PET-OMAD-S (machine-learned potential) gives Au₃Ag₂Sr [#65] a polycrystalline transverse sound velocity of 1.627 km s⁻¹ and a Debye temperature from elastic constants of 198.3 K.

LDA predicts that the neutral point defect Sbᵢ in MnSb₂Se₄ [#2] (28-atom cell) (remark: not the ground state) has a net spin magnetisation per cell of 19 μB and a max. atomic spin moment m_s of 4.571 μB.

PBEsol gives the neutral point defect V_O (next to 3 Sc and 1 Zn) in AlZnScO₄ [#160] (under -3% of biaxial strain in the (0001) plane (on the ordered crystal's own axes), 28-atom cell) an average nearest-neighbor outward relaxation at the defect site of -0.084 Å and a displacement d_max of the most displaced host atom of 0.396 Å.

LDA predicts that Al₂Ba₃Si₂ [#71] has a density of states N(E) averaged over approximately E_F ± 0.4 eV of 0.545 states/eV per atom.

r2SCAN gives a sheet of Nb2CS2 [R-3m] (3 layers) a density of states N(E) averaged over approximately E_F ± 0.2 eV of 0.308 states/eV per atom.

PBE predicts that a (112̄0) slab of WC-type tantalum monocarbide (9.1 Å film) has a density of states N(E) averaged over approximately E_F ± 0.2 eV of 0.543 states/eV per atom.

PET-OMat-S (machine-learned potential) gives CoCd₃Se₃S [#38] a cell volume per atom of 27 Å³ per atom.

rev-vdW-DF2 gives the neutral point defect Oᵢ in germanium diselenide (GeSe₂) [#164] (27-atom cell) a displacement d_max of the most displaced host atom of 0.585 Å.